| compound | symmetry | system | functional | remark | E_surf [J m-2] |
|---|---|---|---|---|---|
| ZrRh3Zn2 | P-3m1 | (10-10) surface, 11.3 Å film | r2SCAN+SOC | doubtful: it includes the strain energy of another functional's geometry | 2.15 |
| L12 VCo3 | - | (311) face, 6.3 Å film | MEAM (force field) | - | 2.37 |
| Fr4TlBr5 | I4 | (110) surface, 16.0 Å film | r2SCAN meta-GGA | - | 0.15 |
| MgLaNO | Pca21 | (100) face, 5.7 Å film | DFT (PBEsol) | - | 0.71 |
| TaPt | Pmma | (110) face, 9.5 Å film | EAM (force field) | doubtful: the cells may differ in a second way, such as a distortion that only some of them made, so their differences needn't come from the stated change | 1.77 |
| V3Mo | Cmcm | (010) face, 8.4 Å film | PET-OMAD-S (machine-learned potential) | - | 2.65 |
| ScSnTe | P4/nmm | (101) face, 11.1 Å film | r2SCAN meta-GGA | - | 0.64 |
| PtAg8 | I4/mmm | (001) face, 6.0 Å film | EAM (force field) | - | 1.06 |